First-principles data

r²SCAN run on Zn₅O₄ [P3m1] finished: ρ_calc = 5.84 g/cm³, signed distance to the hull of all other phases (positive above) = 30 meV/atom, cohesive energy (E_coh) = 3.50 eV per atom, total DOS at the Fermi energy = 0.05 per eV per atom
r2SCAN+rVV10 run on MgAl₂SiN₄ [Pmn2₁] finished: ρ_calc = 3.22 g/cm³, signed distance to the hull of all other phases (positive above) = 4 meV/atom, cohesive energy (E_coh) = 5.71 eV per atom
r²SCAN run on Sc₂ZrTaN₅ [P1̄] finished: ρ_calc = 6.30 g/cm³, signed distance to the hull of all other phases (positive above) = 44 meV/atom, cohesive energy (E_coh) = 6.85 eV per atom
r²SCAN run on SrCu2O2 [I41/amd] finished: ρ_calc = 5.61 g/cm³, cohesive energy (E_coh) = 4.58 eV per atom [measured: density 5.54 g/cm³ (single crystal, X-ray density, X-ray diffraction)]